Simulation summary

At the HSE06 hybrid DFT level, the copper-yttrium pair (Cu$_{i}$–Y$_{Hf}$) in monoclinic hafnium oxide (charge -1, spin 1/2, about C1 symmetry, nucleus: Hf with 7 O at 2.02 to 2.32 Å and 1 Cu at 2.57 Å, 2.57 Å from the atom with the most spin) (remark: hardly checked against measurements for such a metal; this charge is never the stable one; the orbital term is left out, and may be large; the isotropic part lacks core polarization) shows a ¹⁷⁷Hf HFC principal value A$_{ii}$ (lowest in magnitude) of 19.0 MHz, a ¹⁷⁷Hf HFC principal value A$_{ii}$ (second largest in magnitude) of 23.0 MHz and a ¹⁷⁷Hf HFC principal value A$_{ii}$ (greatest in magnitude) of 43.6 MHz.

At the HSE06 hybrid DFT level, a vacancy of O next to a vacancy of O in alpha-quartz SiO2 (P3221) (net spin 1 μB at charge +3 and 0 μB at charge +2, in a metastable form at charge +2) (remark: one charge is never the lowest (negative U); an unsure charge correction) shows an ε(3+/2+) − E$_v$ of 1.92 eV and an E$_c$ − ε(3+/2+) of 5.91 eV.